Simulation summary

Formula & Symmetry & Method & Unscreened free-carrier plasma energy ħω_p [eV] & Smallest principal value of unscreened ħω_p [eV] & Lowest plasmon energy ħω_pl [eV] & Solar absorptance of an opaque sample [%] & Visible transmittance T_vis at a film thickness of 10 nm [%] & Width of the hyperbolic region [eV] \\
\hline
La2Ir3PdAl4 & P-4m2 & DFT-r2SCAN & 3.84 & 3.09 & 14.58 & 41 & 25 & 0.00 \\
Y3PdGa3Si2 & P-62m & DFT-r2SCAN & 3.45 & 3.09 & 14.78 & 47 & 21 & 0.00 \\